Calculated properties

| Formula | Symmetry | System | Functional | Remark | Result |
|---|---|---|---|---|---|
| Y4HfRu | P4/mmm | - | PBEsol+DMFT | - | largest lasting moment of a d shell in the paramagnet 0.072 μB; largest instantaneous moment of a d shell 1.451 μB; mass enhancement of the quasiparticles 1.007 |
| ScTiB4 | Immm | - | PBEsol+DMFT | - | largest lasting moment of a d shell in the paramagnet 0.052 μB; largest instantaneous moment of a d shell 1.543 μB; mass enhancement of the quasiparticles 1.063 |
| perovskite SrFeO3 | - | - | PBEsol+DMFT | - | largest lasting moment of a d shell in the paramagnet 3.703 μB; largest instantaneous moment of a d shell 3.871 μB |
| MoPt3Zn2 | P4/mmm | - | PBEsol+DMFT | - | largest lasting moment of a d shell in the paramagnet 0.154 μB; largest instantaneous moment of a d shell 1.788 μB; mass enhancement of the quasiparticles 1.067 |
| L21 NbRu2Al | - | uniaxial strain ∥ [001]: -1.6% | PBEsol+DMFT | - | largest lasting moment of a d shell in the paramagnet 0.059 μB; largest instantaneous moment of a d shell 1.650 μB |
| Cd2Mn5Te7 | R3m | - | PBEsol+DMFT | not the ground state | largest lasting moment of a d shell in the paramagnet 4.822 μB; largest instantaneous moment of a d shell 4.840 μB |
| MnGaGe | P4/nmm | +2.25% shear deformation between [110] and [001] | PBEsol+DMFT | - | largest lasting moment of a d shell in the paramagnet 2.416 μB; largest instantaneous moment of a d shell 2.904 μB |
| Co2Fe7 | P-31m | - | PBEsol+DMFT | - | largest lasting moment of a d shell in the paramagnet 0.742 μB; largest instantaneous moment of a d shell 1.966 μB; mass enhancement of the quasiparticles 1.866 |
| Ag2Pd2SnSb | P4mm | - | PBEsol+DMFT | - | largest lasting moment of a d shell in the paramagnet 0.013 μB; largest instantaneous moment of a d shell 0.676 μB; mass enhancement of the quasiparticles 1.005 |
| VMoCu2Al2 | P4mm | - | PBEsol+DMFT | - | largest lasting moment of a d shell in the paramagnet 0.204 μB; largest instantaneous moment of a d shell 1.836 μB; mass enhancement of the quasiparticles 1.155 |
| NiPtBr6 | R-3 | - | PBEsol+DMFT | not the ground state | largest lasting moment of a d shell in the paramagnet 1.834 μB; largest instantaneous moment of a d shell 1.890 μB |
| YTi2N3 | I4/mmm | - | PBEsol+DMFT | - | largest lasting moment of a d shell in the paramagnet 0.130 μB; largest instantaneous moment of a d shell 1.417 μB; mass enhancement of the quasiparticles 1.214 |